Simulation summary

Compound, Space group, System, Theory, Remark, Formation enthalpy [eV]
Na2MgSiO4, Pc, "neutral native Mg interstitial, 32-atom cell, chemical potentials of the pure elements", WC, doubtful: it includes the strain energy of another functional's geometry, 3.20
Ba2CuO2Te, P4/mmm, "neutral Ba vacancy, 24-atom cell, from the pure elements", DFT-PBE, -, 5.38
NbRu2Al, Fm-3m, "neutral Ru vacancy, 32-atom cell, chemical potentials of the pure elements", PET-MAD-S 1.6 (machine-learned potential), -, 2.21
TiMoN2, P-3m1, "neutral interstitial B atom, 36-atom cell, chemical potentials of the pure elements", DFT-PBEsol, -, 2.12
In4TeSe2S, P3m1, "neutral Se-on-In antisite (site 3 of 4), 32-atom cell, chemical potentials of the pure elements", PBE+D3(BJ), -, 1.24
WMoSe2Te2, P3m1, "neutral W vacancy (site 1 of 2), 36-atom cell, chemical potentials of the pure elements", rev-vdW-DF2, doubtful: it includes the strain energy of another functional's geometry, 2.90
Hf3Ge2, P4/mbm, "neutral interstitial N atom, 30-atom host supercell, Hf-rich regime", MACE-MPA-0 (machine-learned potential), -, -2.33
CdZnIn4O8, F-43m, "neutral O vacancy (next to 1 Cd and 3 In), 28-atom cell, chemical potentials of the pure elements", DFT-PBEsol, doubtful, 3.61
InAl2N3, Cm, "neutral In vacancy (site 1 of 2), 36-atom cell, from the pure elements", revTPSS, doubtful: it includes the strain energy of another functional's geometry, 5.53
Mg3MnTe4, P-4m2, "neutral native Mn interstitial, 32-atom cell, chemical potentials of the pure elements", DFT (LDA), -, 2.48
InCu7O4, P2/m, "neutral Cu vacancy (site 4 of 4), 24-atom cell, chemical potentials of the pure elements", DFT-PBE, -, 0.06
CoNi3Si8, Pm-3m, "neutral Si vacancy, 24-atom cell, from the pure elements", vdW-DF2, doubtful: it includes the strain energy of another functional's geometry, 0.02
Ca3Ag3AsP2, P3, "neutral P vacancy (next to 6 Ag and 3 Ca), 27-atom cell, chemical potentials of the pure elements", MACE-MPA-0 (machine-learned potential), -, 1.64
chalcopyrite MgSiAs2, -, "neutral Mg-on-Si antisite, 32-atom cell, chemical potentials of the pure elements", SevenNet-l3i5 (machine-learned potential), -, -0.29
Mg4SeTe3, P3m1, "neutral Mg vacancy (site 3 of 4), under -1% of biaxial strain in the (0001) plane (on the ordered crystal's own axes), 32-atom cell, from the pure elements", DFT-PBE, doubtful: it includes the strain energy of another functional's geometry, 4.29
Pb3ZrTi2O9, Pmm2, "neutral Pb vacancy (site 1 of 2), 30-atom cell, chemical potentials of the pure elements", DFT-PBE, -, 3.99